Task: estimate the r2SCAN meta-GGA result for Pb5SnS4Se2 (P-3m1, No. 164) (+2.4% biaxial strain in the (11-20) plane).
Answer: strain along the (11-20) plane normal -1.744 %

Task: estimate the r2SCAN meta-GGA result for BaMgPd2Zn2 (P-3m1, No. 164) (-0.5% biaxial strain in the (11-20) plane).
Answer: strain along the (11-20) plane normal 0.520 %

Q: What does HSE06 hybrid DFT give for Na2ThAs2 (P-3m1) (-1.2% biaxial strain in the (11-20) plane)?
A: The strain along the (11-20) plane normal is 0.705 %.

Task: estimate the HSE06 hybrid DFT result for MgZn3Se3Te (P3m1) (-1% biaxial strain in the (11-20) plane).
Answer: strain along the (11-20) plane normal 0.875 %

Task: estimate the r2SCAN meta-GGA result for InAlSb2 (P3m1) (+4.5% biaxial strain in the (11-20) plane).
Answer: strain along the (11-20) plane normal -2.330 %

Task: estimate the r2SCAN meta-GGA result for B4 magnesium selenide (+3.6% biaxial strain in the (11-20) plane).
Answer: strain along the (11-20) plane normal -3.067 %

Q: What does HSE06 hybrid DFT give for ordered Cd0.8Zn0.2S0.2Te0.8 (R3m, No. 160) (-1.5% biaxial strain in the (11-20) plane)?
A: The strain along the (11-20) plane normal is 1.362 %.

Q: What does r2SCAN meta-GGA give for WC-type hafnium monosulfide (P-6m2, No. 187) (+1.2% biaxial strain in the (11-20) plane)?
A: The strain along the (11-20) plane normal is -0.928 %.

Task: estimate the r2SCAN meta-GGA result for rhombohedral barium titanium oxide (+1.6% biaxial strain in the (11-20) plane).
Answer: strain along the (11-20) plane normal -0.589 %

Task: estimate the r2SCAN meta-GGA result for TaW4 (R-3m, No. 166) (+1% biaxial strain in the (11-20) plane).
Answer: strain along the (11-20) plane normal -0.915 %

Q: What does r2SCAN meta-GGA give for 4H-germanium (+3.6% biaxial strain in the (11-20) plane)?
A: The strain along the (11-20) plane normal is -1.148 %.

Task: estimate the r2SCAN meta-GGA result for wurtzite gallium(III) nitride (+1% biaxial strain in the (11-20) plane).
Answer: strain along the (11-20) plane normal -0.594 %